compound & symmetry & case & functional & result \\
\hline
AlBiO3 & C2/m & - & DFT-HSE06 & calculated smallest direct gap 4.237 eV \\
Ta₂VTiHfC₅ & Pm & biaxially strained by +2.4% in the (001) plane & MACE-MPA-0 (machine-learned potential) & energy relative to the unstrained cell 21.86 meV/atom; mean in-plane stress, positive in tension 13.02 GPa \\